Calculated properties

When the reaction Si-C + H2 → Si-H + H-C of one molecule with one Si-C bond in a-SiCN:H with 21 at.% H (modeled as Si46N32C26H28) (bond with min. E_TS among those tested) is calculated with r2SCAN on r2SCAN+rVV10 geometries (remark: barely checked against measurements; the glass is a bond-switching model; this glass's gap and easiest reactions may be those of defects; probably about 0.2 eV too low, to judge by coupled cluster on molecules), the activation energy relative to the molecule's lowest-energy state next to the bond is 1.30 eV. When the etch step (*O)2SiF2 + ClF3(g) → (*O)SiF3 + *OClF2 (ClF3 breaking the Si-O back bond) on amorphous SiO2 with 4.1 F per nm² (at the Si that starts bonded to F at 1.56, F at 1.58, O at 1.60 and O at 1.61 Å, whose 1.61 Å bond breaks, 1.45 nm² cell) is calculated with HSE06-D3(BJ)//r2SCAN+rVV10 (remark: r2SCAN+rVV10 missed its lab check on barriers; a lower path may exist; one patch of a glass that a learned potential made; one site of one small amorphous model; the surface is metastable, as it has a lower form), the intrinsic activation barrier (referenced to the adsorbed reactants) is 1.01 eV, the transition-state energy relative to the separated reactants is 0.64 eV, the reverse barrier height is 0.74 eV and the overall barrier height (largest energy of any state relative to any preceding state) is 1.01 eV. We ran RPBE//r2SCAN+rVV10 on the etch step (*NH)2(*O)SiF + HF(g) + NH3(g) → (*NH)(*O)SiF2 + *NH2 + NH3(g) (HF breaking the Si-N back bond, with NH3 as the proton's relay) on NH2/OH/NH-terminated a-Si2N2O (1.7, 3.4 and 3.4 groups/nm², respectively) (Si site with initial bond lengths Si–F 1.59 Å, Si–O 1.64 Å, Si–N 1.69 and 1.71 Å, 1.71 Å bond cleaved, 1.18 nm² cell) (remark: r2SCAN+rVV10 missed its lab check on barriers; a higher saddle may lie on the way; a proton is already shared or passed in the adsorbed state; its edge-sharing tetrahedra may be unusually reactive; one patch of a glass that a learned potential made; one site of one small amorphous model; the surface is metastable, as it has a lower form) and found that its intrinsic activation barrier (referenced to the adsorbed reactants) is 0.79 eV. We ran rev-vdW-DF2//r2SCAN+rVV10 on the reaction PH3(g) + CH3* → PH2* + CH4(g) (exchange with a surface group; the molecule's H atom bonds to the surface group's C atom, and the rest of the molecule stays on the surface) at a surface Al atom on otherwise clean (110)-oriented AlSb surface (neighbouring Sb capped by H, 1.61 nm² simulation cell) (remark: not checked against measurements; the barrier may be largely the molecule's release from another site) and found that its transition-state energy relative to the adsorbed state is 1.21 eV, its transition-state energy relative to the separated reactants is 0.29 eV and its E_b,rev referenced to the adsorbed products is 0.85 eV. When the reaction Hf-O + H2S → Hf-SH + H-O of one molecule with one Hf-O bond in amorphous HfSiO4 (at one 1.97 Å bond picked for a low product, with the attacked Hf bonded to 6 O, and the leaving O to 2 Hf at an angle of 107° to the bond) is calculated with r2SCAN on r2SCAN+rVV10 geometries (remark: barely checked against measurements; a learned potential made the glass; other bonds change too; probably about 0.2 eV too low, to judge by coupled cluster on molecules; the search is unsure in glasses with a metal; includes the molecule's move from another atom, where it may react more easily; the attacked bond doesn't fully break), the activation energy relative to the molecule's lowest-energy state next to the bond is 0.91 eV. When the reaction Si-O + NH3 → Si-NH2 + H-O of one molecule with one Si-O bond in glassy Y2Si2O7 (for one representative 1.67 Å Si–O bond, attacked Si coordinated by 4 O, leaving O by 2 Si, Si–O–Si angle 123°) is calculated with r2SCAN on r2SCAN+rVV10 geometries (remark: barely checked against measurements; a learned potential made the glass; other bonds change too; probably about 0.2 eV too low, to judge by coupled cluster on molecules; the search is unsure in glasses with a metal; includes the molecule's move from another atom, where it may react more easily), the activation energy relative to the molecule's lowest-energy state next to the bond is 0.60 eV. When the reaction H2S(g) → SH* + H* (dissociative adsorption; SH goes to the Ga atom and H to the As atom) at two top atoms that face each other across a trough (bare Ga and bare As) on GaAs(110) surface without adsorbates (1.35 nm² surface cell) is calculated with RPBE//r2SCAN+rVV10 (remark: r2SCAN+rVV10 missed its lab check on barriers), the transition-state energy relative to the adsorbed state is 0.31 eV, the transition-state energy relative to the separated reactants is 0.06 eV and the activation energy of the reverse reaction is 0.13 eV. When the reaction Si-H* + AlCl3 → Si-Cl* + AlHCl2 (ligand's swap with surface hydrogen) on Si(100)-(2×1), with one H on each dimer atom (1.18 nm² cell) is calculated with HSE06-D3(BJ)//r2SCAN+rVV10 (remark: not checked against measurements), the transition-state energy above the adsorbed reactants is 0.83 eV, the transition-state energy relative to the separated reactants is -0.08 eV, the reverse activation barrier E_a,r with respect to the adsorbed products is 0.41 eV and the overall E_a (max. rise from any state to a later state, incl. desorption) is 1.43 eV. When the reaction O-H* + ZnMe2 → O-ZnMe* + CH4 (first ligand exchange) on amorphous InGaZnO4 surface with 6.9 OH groups per square nanometer (1.16 nm² supercell) is calculated with HSE06-D3(BJ)//r2SCAN+rVV10 (remark: r2SCAN+rVV10 missed its lab check on barriers; one patch of a glass that a learned potential made), the transition-state energy above the adsorbed reactants is 0.64 eV, the transition-state energy relative to the separated reactants is -0.34 eV, the reverse activation barrier E_a,r with respect to the adsorbed products is 1.15 eV and the overall E_a (max. rise from any state to a later state, incl. desorption) is 0.64 eV. We ran RPBE//r2SCAN+rVV10 on the etch step NF3(g) → F (on 1 Zn) + F (on 2 Zn) + NF (on 1 O), with the surface's Zn-O formed, and Zn-O parted (NF3 breaking its N-F bond) on bare wurtzite ZnO(10-10) (1.34 nm² cell) (remark: not checked against measurements; a lower path may exist) and found that its intrinsic activation barrier (referenced to the adsorbed reactants) is 0.38 eV, its transition-state energy relative to the separated reactants is 0.57 eV, its reverse barrier height is 3.02 eV and its overall barrier height (largest energy of any state relative to any preceding state) is 0.57 eV. When the etch step (*N)SiF3 + HF(g) + HF(g) → *NH + HF(g) + SiF4(g) (HF breaking the last Si-N back bond, with a second HF as the proton's relay; once the site has reacted with 2 HF) on β-Si3N4(0001) (OH: 6.0 nm⁻², NH: 6.0 nm⁻²) (1.50 nm² surface cell) is calculated with rev-vdW-DF2//r2SCAN+rVV10 (remark: r2SCAN+rVV10 missed its lab check on barriers; the adsorbed state has already changed a bond; the surface is metastable, as it has a lower form), the intrinsic activation barrier (referenced to the adsorbed reactants) is 1.45 eV. We ran ωB97M-V//r2SCAN+rVV10 with a CCSD(T) cluster correction on the reaction H(g) + Cl* → HCl(g) (abstraction by a radical) at a surface C atom on otherwise H-covered 2×1 surface of diamond(001) (neighbouring C capped by H, 1.01 nm² simulation cell) (remark: r2SCAN+rVV10 missed its lab check on barriers) and found that its transition-state energy relative to the adsorbed state is 0.29 eV, its transition-state energy relative to the separated reactants is 0.30 eV, its E_b,rev referenced to the adsorbed products is 1.00 eV and its effective energy barrier including the desorption step (largest climb from any state to any later state) is 0.30 eV.